Calculations on the reaction Al(CH3)3F* + MoF5* → Al(CH3)2F* + Mo(CH3)F5* on Mo(321) with optB88-vdW//rev-vdW-DF2 (remark: the same calculation in rev-vdW-DF2 missed its lab check; a bond is so stretched that an adsorbate may be little more than its pieces; the barrier may be far too high, as the path may not begin at the reactant's lowest pose; only an estimate, as no saddle converged) yield a reaction barrier referenced to the separately adsorbed reactants of 1.22 eV. With RPBE//rev-vdW-DF2, we obtain for RuF5* + Si* → RuF4* + SiF* on Ru(0001) a reaction barrier referenced to the separately adsorbed reactants of 0.47 eV. With rev-vdW-DF2, we obtain for the reaction Ir(chd)* + O* → Ir(cyclo[CH2CHCHCHCHCH])* + OH* on Ir(111) (chd: 1,3-cyclohexadiene) (remark: this method missed its lab check) a reaction barrier referenced to the separately adsorbed reactants of 1.16 eV. Calculations on Rh(CH3CH(CH2)CH3)(CO)2* + H* → Rh(CO)2* + CH3CH(CH3)CH3* on the Al/Rh-terminated RhAl(110) surface with r2SCAN+rVV10//rev-vdW-DF2 (remark: the same calculation in rev-vdW-DF2 missed its lab check) yield a reaction barrier referenced to the separately adsorbed reactants of 0.70 eV. With rev-vdW-DF2, we obtain for Al(CH3CH(CH2)CH3)3* + TiI4* → Al(CH3CH(CH2)CH3)3I* + TiI3* on the Al-terminated γ-TiAl(110) surface (remark: this method missed its lab check; an adsorbed state has a lower form, perhaps behind a barrier; the program warned about an electronic state; close to its periodic image, so may depend on the cell's size; a lower minimum lies just before the saddle; only an estimate, as no saddle converged; the top lies below the separated reactants or products) a reaction barrier referenced to the separately adsorbed reactants of -0.79 eV. With optB88-vdW//rev-vdW-DF2, we obtain for BF* + H* → HF* + B* on Rh(111) (remark: the same calculation in rev-vdW-DF2 missed its lab check) a reaction barrier referenced to the separately adsorbed reactants of 2.47 eV. Calculations on the surface reaction NH3(ads) + Cl(ads) → NH2(ads) + HCl(ads) on N-terminated ε-TaN(10-11) with rev-vdW-DF2 (remark: this method missed its lab check; freeing the products takes more than this barrier; only an estimate, as no saddle converged; a reactant or product has no intact minimum) yield a reaction barrier referenced to the separately adsorbed reactants of 2.00 eV.